Task: estimate the r2SCAN molecular dynamics result for the recoil ejection of O from the surface of monolayer of MoS2, then modified (S replaced by O: 0.7 per nm²) (primary knock-on atom O, 0.54 Å deeper than the outermost atom, 3 O–Mo bonds to the slab, directed along the normal toward vacuum, 1.40 nm² cell, 0 K) (remark: not checked against measurements).
Answer: estimated outward translational energy of the desorbed O atom after a recoil of 7.756 eV 0.48 eV, estimated outward translational energy of the desorbed O atom after a recoil of 8.058 eV 0.79 eV, estimated outward translational energy of the desorbed O atom after a recoil of 8.697 eV 1.48 eV and estimated outward translational energy of the desorbed O atom after a recoil of 10.13 eV 2.96 eV